First-principles data

At the ωB97M-V//ωB97X-D3(BJ) level, the gas-phase dissociation Zr(OH)3 → Zr(OH)2 + OH (remark: not checked against measurements; a ground state's spin is unsure) shows a bond dissociation energy at 0 K of 5.75 eV.